DFT results

Q: What does r2SCAN give for NbNOF₆(112) surface (P-1, #2)?
A: The surface formation energy is 0.11 J/m^2.

Q: What does PBEsol give for TiPdSn(100) surface (P-4m2, #115) (remark: may be polar)?
A: The surface formation energy is 1.72 J/m^2.

Q: What does r2SCAN+rVV10 give for TiGeCl₆(10-17) surface (R3, #146)?
A: The surface formation energy is 0.21 J/m^2.

Task: estimate the r2SCAN result for Cu₅HgSn₂Te₄Se₄(112) surface (P-42m, #111).
Answer: surface formation energy 0.36 J/m^2